DFT results

the Σ57 (445)[1-10] symmetric tilt grain boundary in bcc Mo by RPBE (remark: the same calculation in r2SCAN missed its lab check) -> grain boundary energy 1.876 J/m2
Σ53 (950)[001] symmetric tilt grain boundary in fcc Cu by PBEsol (remark: the same calculation in r2SCAN missed its lab check) -> grain boundary energy 1.045 J/m2
the Σ3 (44-5)/(-2-27)[1-10] asymmetric tilt grain boundary in bcc W by RPBE (remark: the same calculation in r2SCAN missed its lab check) -> grain boundary energy 1.072 J/m2
Σ3 (77-5)/(-1 -1 11)[1-10] ATGB in fcc Ir by PBEsol (remark: the same calculation in r2SCAN missed its lab check) -> grain boundary energy 1.597 J/m2
Σ = 17 symmetrical [001] tilt boundary on the (410) plane in f.c.c. aluminum by PBEsol (remark: the same calculation in r2SCAN missed its lab check) -> grain boundary energy 0.562 J/m2
Σ55 (756)[11-2] symmetric tilt grain boundary in fcc Rh by RPBE (remark: the same calculation in r2SCAN missed its lab check) -> grain boundary energy 1.098 J/m2
asymmetric 57° (6 -1 -5 -9)/(-2 5 -3 -11) grain boundary in hcp Ru by RPBE (remark: not checked against measurements) -> grain boundary energy 1.9 J/m2